Computed values

Within r2SCAN with spin–orbit coupling, TlSrAlF₆ (space group Imma) is found to have a valence spin splitting of 0.00 meV, a valence spin splitting coefficient α of 0.00 eV Å, a conduction spin splitting of 0.00 meV and a conduction spin splitting coefficient α of 0.00 eV Å. Within r2SCAN with spin–orbit coupling, Rb₂LiAlSb₂ (space group Ibam) is found to have a valence spin splitting of 0.00 meV, a valence spin splitting coefficient α of 0.00 eV Å, a conduction spin splitting of 0.00 meV and a conduction spin splitting coefficient α of 0.00 eV Å. CsPtAtO₆ (space group P312) was studied in r2SCAN with spin–orbit coupling, where its valence spin splitting equals 140 meV and its conduction spin splitting equals 260 meV. K₄P₂O₇ (potassium pyrophosphate) (space group P6₃/mmc) was studied in r2SCAN with spin–orbit coupling, where its valence spin splitting equals 0.00 meV, its valence spin splitting coefficient α equals 0.00 eV Å, its conduction spin splitting equals 0.00 meV and its conduction spin splitting coefficient α equals 0.00 eV Å. Within r2SCAN with spin–orbit coupling, orthorhombic SrPbO3 (space group Pnma) is found to have a valence spin splitting of 0.00 meV, a valence spin splitting coefficient α of 0.00 eV Å, a conduction spin splitting of 0.00 meV and a conduction spin splitting coefficient α of 0.00 eV Å. Within r2SCAN with spin–orbit coupling, Ag₂CdSnSeS₃ (space group Cm) is found to have a valence spin splitting of 3 meV, a valence spin splitting coefficient α of 0.11 eV Å, a conduction spin splitting of 3 meV and a conduction spin splitting coefficient α of 0.33 eV Å. Within r2SCAN with spin–orbit coupling, ZnBeTe₂ (space group Pmn2₁) is found to have a valence spin splitting of 0.00 meV, a valence spin splitting coefficient α of 0.12 eV Å, a conduction spin splitting of 32 meV and a conduction spin splitting coefficient α of 0.51 eV Å. Within r2SCAN with spin–orbit coupling, TlCu(BF₄)₂ (space group R-3) is found to have a valence spin splitting of 0.00 meV, a valence spin splitting coefficient α of 0.00 eV Å, a conduction spin splitting of 0.00 meV and a conduction spin splitting coefficient α of 0.00 eV Å. KGaBr₄ (potassium tetrabromogallate) (space group R3c) was studied in r2SCAN with spin–orbit coupling, where its valence spin splitting equals 0.00 meV and its conduction spin splitting equals 0.00 meV. C18H28N2O2 (space group P-1) was studied in r2SCAN with spin–orbit coupling, where its valence spin splitting equals 0.00 meV, its valence spin splitting coefficient α equals 0.00 eV Å, its conduction spin splitting equals 0.00 meV and its conduction spin splitting coefficient α equals 0.00 eV Å. Within r2SCAN with spin–orbit coupling, K₂PtO₂ (space group Immm) is found to have a valence spin splitting of 0.00 meV, a valence spin splitting coefficient α of 0.00 eV Å, a conduction spin splitting of 0.00 meV and a conduction spin splitting coefficient α of 0.00 eV Å. RbLi₃Pa₄O₁₂ (space group Im-3) was studied in r2SCAN with spin–orbit coupling, where its valence spin splitting equals 0.00 meV, its valence spin splitting coefficient α equals 0.00 eV Å, its conduction spin splitting equals 0.00 meV and its conduction spin splitting coefficient α equals 0.00 eV Å. Within r2SCAN with spin–orbit coupling, Rb4P2O7 (space group P63/mmc) is found to have a valence spin splitting of 0.00 meV, a valence spin splitting coefficient α of 0.00 eV Å, a conduction spin splitting of 0.00 meV and a conduction spin splitting coefficient α of 0.00 eV Å. Within r2SCAN with spin–orbit coupling, AuGaBrCl₃ (space group P1) is found to have a valence spin splitting of 15 meV, a conduction spin splitting of 0.00 meV and a conduction spin splitting coefficient α of 0.07 eV Å. Within r2SCAN with spin–orbit coupling, K₂Cr₃O₁₀ (space group P2₁/c) is found to have a valence spin splitting of 0.00 meV, a valence spin splitting coefficient α of 0.00 eV Å, a conduction spin splitting of 0.00 meV and a conduction spin splitting coefficient α of 0.00 eV Å. Fr2TlYBr6 (space group Fm-3m) was studied in r2SCAN with spin–orbit coupling, where its valence spin splitting equals 0.00 meV, its valence spin splitting coefficient α equals 0.00 eV Å, its conduction spin splitting equals 0.00 meV and its conduction spin splitting coefficient α equals 0.00 eV Å. Within r2SCAN with spin–orbit coupling, K2CeSb2S6 (space group C2/m) is found to have a valence spin splitting of 0.00 meV, a valence spin splitting coefficient α of 0.00 eV Å, a conduction spin splitting of 0.00 meV and a conduction spin splitting coefficient α of 0.00 eV Å. Within r2SCAN with spin–orbit coupling, LuInO3 (space group Pnma) is found to have a valence spin splitting of 0.00 meV, a valence spin splitting coefficient α of 0.00 eV Å, a conduction spin splitting of 0.00 meV and a conduction spin splitting coefficient α of 0.00 eV Å. α-niobium dioxide (space group I4₁/a) was studied in r2SCAN with spin–orbit coupling, where its valence spin splitting equals 0.00 meV, its valence spin splitting coefficient α equals 0.00 eV Å, its conduction spin splitting equals 0.00 meV and its conduction spin splitting coefficient α equals 0.00 eV Å. Within r2SCAN with spin–orbit coupling, CeCdV₂O₈ (space group I-4m2) is found to have a valence spin splitting of 0.00 meV and a conduction spin splitting of 19 meV. Within r2SCAN with spin–orbit coupling, C8H11Cl2O2PPd (space group P-1) is found to have a valence spin splitting of 0.00 meV, a valence spin splitting coefficient α of 0.00 eV Å, a conduction spin splitting of 0.00 meV and a conduction spin splitting coefficient α of 0.00 eV Å. CaTiO₃ (calcium titanate) (space group R-3) was studied in r2SCAN with spin–orbit coupling, where its valence spin splitting equals 0.00 meV, its valence spin splitting coefficient α equals 0.00 eV Å, its conduction spin splitting equals 0.00 meV and its conduction spin splitting coefficient α equals 0.00 eV Å. Within r2SCAN with spin–orbit coupling, LaAgGeTe₃ (space group P2₁/m) is found to have a valence spin splitting of 0.00 meV, a valence spin splitting coefficient α of 0.00 eV Å, a conduction spin splitting of 0.00 meV and a conduction spin splitting coefficient α of 0.00 eV Å. C₂₄H₁₈Cu₂I₂N₄O₃ (space group C2) was studied in r2SCAN with spin–orbit coupling, where its valence spin splitting equals 9 meV and its conduction spin splitting equals 0.00 meV. RhSCl (space group P3m1) was studied in r2SCAN with spin–orbit coupling, where its valence spin splitting equals 83 meV and its conduction spin splitting equals 100 meV. Within r2SCAN with spin–orbit coupling, Ca₃In₂Cl₈ (space group C2/m) is found to have a valence spin splitting of 0.00 meV, a valence spin splitting coefficient α of 0.00 eV Å, a conduction spin splitting of 0.00 meV and a conduction spin splitting coefficient α of 0.00 eV Å. Within r2SCAN with spin–orbit coupling, K₃TcO₂(CN)₄ (space group P-1) is found to have a valence spin splitting of 0.00 meV, a valence spin splitting coefficient α of 0.00 eV Å, a conduction spin splitting of 0.00 meV and a conduction spin splitting coefficient α of 0.00 eV Å. Within r2SCAN with spin–orbit coupling, La2ZnSnO6 (space group R-3) is found to have a valence spin splitting of 0.00 meV, a valence spin splitting coefficient α of 0.00 eV Å, a conduction spin splitting of 0.00 meV and a conduction spin splitting coefficient α of 0.00 eV Å. Within r2SCAN with spin–orbit coupling, alpha-Y₂NCl₃ is found to have a valence spin splitting of 0.00 meV, a valence spin splitting coefficient α of 0.00 eV Å, a conduction spin splitting of 0.00 meV and a conduction spin splitting coefficient α of 0.00 eV Å. Ruddlesden–Popper BaLa₂In₂O₇ was studied in r2SCAN with spin–orbit coupling, where its valence spin splitting equals 0.00 meV, its valence spin splitting coefficient α equals 0.00 eV Å, its conduction spin splitting equals 0.00 meV and its conduction spin splitting coefficient α equals 0.00 eV Å. CdClF (space group R-3m) was studied in r2SCAN with spin–orbit coupling, where its valence spin splitting equals 0.00 meV, its valence spin splitting coefficient α equals 0.00 eV Å, its conduction spin splitting equals 0.00 meV and its conduction spin splitting coefficient α equals 0.00 eV Å. Within r2SCAN with spin–orbit coupling, K₂Sn₂Se₅ (space group C2/c) is found to have a valence spin splitting of 0.00 meV, a valence spin splitting coefficient α of 0.00 eV Å, a conduction spin splitting of 0.00 meV and a conduction spin splitting coefficient α of 0.00 eV Å.